Computed values

[r2SCAN] La2Pd3ZnSn4 (space group P-4m2), (001) face, outermost layer La, subsurface Sn: work function Φ = 2.49 eV
[r2SCAN+rVV10] TlHgPS4 (space group P21/m): distance to the convex hull = 38 meV per atom, E_coh = 3.04 eV per atom, D_calc = 5.52 g/cc, E_form (SOC) = -0.306 eV per atom
[r2SCAN+rVV10 with HSE06 band edges] chalcopyrite silver aluminum telluride, Ag monovacancy, in the growth limit that most favours this defect: formation energy (E_F = E_g/2) = -0.31 eV
[r2SCAN] NaAl5Ti2O12 (space group Pbam), (100) face, outermost layer O, subsurface Ti, Al and 2 O: specific surface energy = 1.94 J/m²
[r2SCAN+rVV10 with HSE06 band edges] Nb3TeI7 (space group P3m1), Te monovacancy: ε(+1/0) − E_v = 0.36 eV, E_c − ε(+1/0) = 0.81 eV, ε(0/−1) − E_v = 1.07 eV, E_c − ε(0/−1) = 0.09 eV
[r2SCAN] FeCo3 (space group P4/mmm), (100) face, outermost layer FeCo, subsurface 2 Co: work function Φ = 4.18 eV
[r2SCAN] Mg0.875Cu0.125O (space group Fm-3m), substitutionally disordered alloy: mean abs. μ_spin in Cu spheres = 0.66 μ_B
[r2SCAN] Nb2B3 (space group Cmcm), neutral Nb monovacancy, 4c position, (x, y, z) = (0, 0.07, 0.25), niobium-rich environment: E_f (unrelaxed) = 2.78 eV, change in total magnetic moment = 0.0 μ_B
[HSE06] Ba2Al2S5 (space group C2/c), (110) surface, ending in BaAl over 2 S, from the bulk band edges: electron affinity χ = 0.88 eV
[HSE06] pyrite-type SiN2, (201) face, outermost layer N, subsurface N and 2 Si, from the bulk band edges: electron affinity χ = 0.66 eV
[r2SCAN] SrGa4O7 (space group C2/c), neutral Sr monovacancy, under strontium-rich conditions: E_f (unrelaxed) = 12.06 eV
[r2SCAN with HSE06 band edges] antiperovskite Ca3BiN (space group Pm-3m), interstitial Bi, in the growth that favours it most: defect formation energy of the +3 charge state for E_F at the valence band edge = 5.42 eV, defect formation energy of the +2 charge state for E_F at the valence band edge = 5.54 eV, defect formation energy of the +1 charge state for E_F at the valence band edge = 5.20 eV, defect formation energy of the 0 charge state for E_F at the valence band edge = 5.04 eV, defect formation energy of the -1 charge state for E_F at the valence band edge = 5.24 eV
[r2SCAN] LuBi3O6 (space group R-3), (21-34) face, outermost layer O, subsurface O and Bi2O: shift of the outer O atoms toward the vacuum, relative to the slab midplane = -0.91 Å
[r2SCAN with HSE06 band edges] LaY7O12 (space group C2/c), substitutional N impurity at the O site, 8f site, fractional coordinates 0.11, 0.13, 0.76: PL band width W(300 K) for electron capture by the 0 state = 0.61 eV
[HSE06] Ag2MgGeS4 (space group Pmn21), (110) surface, ending in Mg over S, from the bulk band edges: VBM depth below vacuum = 6.07 eV
[HSE06] Ca3MgO4 (space group Cmmm), substitutional Al impurity at the Mg site (remark: further charges may be stable): ε(+1/−1) − E_v = 5.23 eV, E_c − ε(+1/−1) = 0.38 eV